First-principles data

formula	space group	case	method	remark	ΔE_sub [eV]
trigonal CdZnSSe	No. 156	substitutional N on the S site (N_S), at a (0001) biaxial strain of -1% (ordered structure's axes), site fraction 1/9	PBE+D3	doubtful: it includes the strain energy of another functional's geometry	3.47
Cd2Zn4S5Se	P3m1	Ag substituting for Cd (next to 1 S and 3 Se), 1 in 6	WC	-	1.30
rhombohedral LiPF6	No. 148	substitutional Sn on the P site (Sn_P), at a (0001) biaxial strain of +3% (ordered structure's axes), site fraction 1/4	DFT-LDA	doubtful: it includes the strain energy of another functional's geometry	4.80
α-MoB2	No. 191	substitutional S on the B site (S_B), 1 out of 16	DFT-LDA	doubtful: it includes the strain energy of another functional's geometry	3.63
trigonal In3Ga3As4Sb2	No. 156	substitutional Te on the Sb site (Te_Sb) (next to 4 Ga), 1 out of 6	PBEsol+D3	doubtful: it includes the strain energy of another functional's geometry	0.12
rock-salt CdS	Fm-3m	Mn substituting for Cd, 1 in 16	PET-OMat-S (machine-learned potential)	-	0.10
tetragonal PdS	-	substitutional As on the S site (As_S), 1 out of 16	SCAN	doubtful: it includes the strain energy of another functional's geometry	1.16
hexagonal Ta2NbN3	No. 189	substitutional W on the Nb site (W_Nb), 1 out of 6	GGA-PBEsol	-	2.50
orthorhombic Mg14ZnGa	No. 38	substitutional Cu on the Mg site (Cu_Mg) (site 7 of 7), 1 out of 28	PET-OMat-S (machine-learned potential)	-	0.12
triclinic In2Ga3As3Sb2	No. 1	substitutional Ge on the Sb site (Ge_Sb) (next to 1 Ga and 3 In), 1 out of 6	DFT-LDA	doubtful: it includes the strain energy of another functional's geometry	0.38
monoclinic Ga3AlO6	No. 8	substitutional Sn on the Ga site (Sn_Ga) (site 3 of 3), 1 out of 9	r²SCAN	doubtful: it includes the strain energy of another functional's geometry	3.49
trigonal W2Mo2S3Se5	No. 156	substitutional Sc on the W site (Sc_W) (next to 6 Se), 1 out of 6	PBE+D3(BJ)	-	-0.17
rhombohedral GeSb2Te4	No. 166	substitutional Sn on the Sb site (Sn_Sb), 1 out of 8	GGA-PBEsol	-	-0.37
monoclinic GaAl4Sb5	No. 8	substitutional S on the Sb site (S_Sb) (next to 4 Al), 1 out of 15	r²SCAN	-	0.07
rhombohedral Li2Si	No. 166	substitutional Cd on the Li site (Cd_Li) (11-fold site), 1 out of 16	PET-MAD-S 1.6 (machine-learned potential)	-	0.42
MgCd2Zn3O6	P3m1	B substituting for Zn (site 2 of 3), 1 in 9	GGA-PBE	-	-0.83